DFT results

MnScInS4 (Imma) was studied in DFT (r2SCAN), where its mean on site force constant (Mn) equals 67 N/m, its mean on site force constant (Sc) equals 126 N/m, its mean on site force constant (In) equals 145 N/m and its mean on site force constant (S) equals 116 N/m. Within r2SCAN+rVV10, GeAsSe (Pnna) is found to have a mean on site force constant (Ge) of 202 N/m, a mean on site force constant (As) of 147 N/m and a mean on site force constant (Se) of 127 N/m. KPd2F5 (Pnma) was studied in DFT (r2SCAN), where its mean on site force constant (K) equals 27 N/m, its mean on site force constant (Pd) equals 304 N/m and its mean on site force constant (F) equals 115 N/m. Within r2SCAN+rVV10, K5CuSb2 (R-3m) is found to have a mean on site force constant (K) of 24 N/m, a mean on site force constant (Cu) of 77 N/m and a mean on site force constant (Sb) of 69 N/m. Within DFT (r2SCAN), BaSeO4 (P21/c) is found to have a mean on site force constant (Ba) of 91 N/m, a mean on site force constant (Se) of 956 N/m and a mean on site force constant (O) of 254 N/m. Within r2SCAN+rVV10, CdPo (F-43m) is found to have a mean on site force constant (Cd) of 69 N/m and a mean on site force constant (Po) of 95 N/m. hexagonal Sm2O3 (P-3m1) was studied in DFT (r2SCAN), where its mean on site force constant (Sm) equals 242 N/m and its mean on site force constant (O) equals 156 N/m. Within DFT (r2SCAN), RbZn2(BO3)Br2 (R32) is found to have a mean on site force constant (Rb) of 30 N/m, a mean on site force constant (Zn) of 175 N/m, a mean on site force constant (B) of 627 N/m, a mean on site force constant (O) of 351 N/m and a mean on site force constant (Br) of 52 N/m. Within r2SCAN+rVV10, SrMgSe2 (R-3m) is found to have a mean on site force constant (Sr) of 90 N/m, a mean on site force constant (Mg) of 50 N/m and a mean on site force constant (Se) of 86 N/m. SrB4O7 (Pmn21) was studied in DFT (r2SCAN), where its mean on site force constant (Sr) equals 106 N/m, its mean on site force constant (B) equals 510 N/m and its mean on site force constant (O) equals 419 N/m. Within r2SCAN+rVV10, Ag2CdSiSe3S (Cm) is found to have a mean on site force constant (Ag) of 53 N/m, a mean on site force constant (Cd) of 80 N/m, a mean on site force constant (Si) of 240 N/m, a mean on site force constant (Se) of 135 N/m and a mean on site force constant (S) of 151 N/m. hexagonal Mn3Sn (P6_3/mmc) was studied in DFT (r2SCAN), where its mean on site force constant (Mn) equals 91 N/m and its mean on site force constant (Sn) equals 124 N/m. CePdBi (F-43m) was studied in r2SCAN+rVV10, where its mean on site force constant (Ce) equals 116 N/m, its mean on site force constant (Pd) equals 62 N/m and its mean on site force constant (Bi) equals 105 N/m. monoclinic Cu2SiS3 was studied in DFT (r2SCAN), where its mean on site force constant (Cu) equals 71 N/m, its mean on site force constant (Si) equals 253 N/m and its mean on site force constant (S) equals 176 N/m. Tb2S3 (Pnma) was studied in DFT (r2SCAN), where its mean on site force constant (Tb) equals 133 N/m and its mean on site force constant (S) equals 114 N/m. Mg2ZnN2 (I4/mmm) was studied in DFT (r2SCAN), where its mean on site force constant (Mg) equals 140 N/m, its mean on site force constant (Zn) equals 230 N/m and its mean on site force constant (N) equals 216 N/m. cubic perovskite CsCdF3 (Pm-3m) was studied in DFT (r2SCAN), where its mean on site force constant (Cs) equals 42 N/m, its mean on site force constant (Cd) equals 167 N/m and its mean on site force constant (F) equals 68 N/m. Within r2SCAN+rVV10, CuMgInTe3 (Cm) is found to have a mean on site force constant (Cu) of 61 N/m, a mean on site force constant (Mg) of 82 N/m, a mean on site force constant (In) of 115 N/m and a mean on site force constant (Te) of 111 N/m. Ba3MgPt2O9 (P6_3/mmc) was studied in DFT (r2SCAN), where its mean on site force constant (Ba) equals 78 N/m, its mean on site force constant (Mg) equals 131 N/m, its mean on site force constant (Pt) equals 683 N/m and its mean on site force constant (O) equals 169 N/m. Within DFT (r2SCAN), La3CuO6 (P2/m) is found to have a mean on site force constant (La) of 197 N/m, a mean on site force constant (Cu) of 375 N/m and a mean on site force constant (O) of 148 N/m. La2ZnVO6 (P2_1/c) was studied in r2SCAN+U, where its mean on site force constant (La) equals 175 N/m, its mean on site force constant (Zn) equals 141 N/m, its mean on site force constant (V) equals 349 N/m and its mean on site force constant (O) equals 159 N/m. AgScSnS4 (Imma) was studied in DFT (r2SCAN), where its mean on site force constant (Ag) equals 53 N/m, its mean on site force constant (Sc) equals 122 N/m, its mean on site force constant (Sn) equals 155 N/m and its mean on site force constant (S) equals 122 N/m. Within DFT (r2SCAN), Ca2ZnPN (P2_1/m) is found to have a mean on site force constant (Ca) of 100 N/m, a mean on site force constant (Zn) of 157 N/m, a mean on site force constant (P) of 118 N/m and a mean on site force constant (N) of 160 N/m. Sn(SeO3)2 (P2_1/c) was studied in DFT (r2SCAN), where its mean on site force constant (Sn) equals 412 N/m, its mean on site force constant (Se) equals 537 N/m and its mean on site force constant (O) equals 246 N/m. Al4GeO8 (C2/m) was studied in DFT (r2SCAN), where its mean on site force constant (Al) equals 390 N/m, its mean on site force constant (Ge) equals 456 N/m and its mean on site force constant (O) equals 307 N/m. BaMn(PO4)2 (C2/m) was studied in r2SCAN+U, where its mean on site force constant (Ba) equals 83 N/m, its mean on site force constant (Mn) equals 497 N/m, its mean on site force constant (P) equals 959 N/m and its mean on site force constant (O) equals 344 N/m. Within r2SCAN+rVV10, SrSb2F12 (P-1) is found to have a mean on site force constant (Sr) of 76 N/m, a mean on site force constant (Sb) of 809 N/m and a mean on site force constant (F) of 166 N/m. trirutile Ta2VO6 was studied in r2SCAN+U, where its mean on site force constant (Ta) equals 433 N/m, its mean on site force constant (V) equals 217 N/m and its mean on site force constant (O) equals 224 N/m. Within r2SCAN+U, CoSn(BO3)2 (R-3) is found to have a mean on site force constant (Co) of 162 N/m, a mean on site force constant (Sn) of 421 N/m, a mean on site force constant (B) of 621 N/m and a mean on site force constant (O) of 349 N/m. Within r2SCAN+U+rVV10, Cs2KCoCl6 (Immm) is found to have a mean on site force constant (Cs) of 18 N/m, a mean on site force constant (K) of 57 N/m, a mean on site force constant (Co) of 144 N/m and a mean on site force constant (Cl) of 58 N/m. Within DFT (r2SCAN), CoNiSi (Pnma) is found to have a mean on site force constant (Co) of 171 N/m, a mean on site force constant (Ni) of 182 N/m and a mean on site force constant (Si) of 185 N/m. Within DFT (r2SCAN), MgAg2In (Fm-3m) is found to have a mean on site force constant (Mg) of 58 N/m, a mean on site force constant (Ag) of 51 N/m and a mean on site force constant (In) of 88 N/m.